DFT results

Within r2SCAN, a neutral gold monovacancy (next to 4 Au, 6 Mn and 2 Pd) in Au3PdMn2 (space group #65) (36-atom cell, from the pure elements) is found to have a defect formation enthalpy ΔH_f of 1.3 eV.
Within r2SCAN+rVV10, a nanosheet of MoTe2 (space group #187) (1 layer) is found to have an average electron effective mass of 0.52 m_0.